We ran r²SCAN on monoclinic Mg3La3AlGa2Si3 (space group No. 5) and found that its ⟨d_NN⟩ (Mg site, 7-fold coordination) is 3.051 Å.